First-principles data

Within rev-vdW-DF2, the surface step AlH(CH₃)₂* + CuI* → AlH(CH₃)₂I* + Cu* on the Al/Cu-terminated (101) surface of θ-CuAl₂ is found to have a Cu-I bond length in the transition state (breaking bond) of 2.73 Å, a d(Al–I) at the transition state for the incipient bond of 3.02 Å, a rigid-slab imaginary frequency at the first-order saddle point, given as a positive number of 10 cm-1, a transition-state net Bader charge of the adsorbate of -1.50 e and a ZPE correction to the forward barrier of -0.01 eV.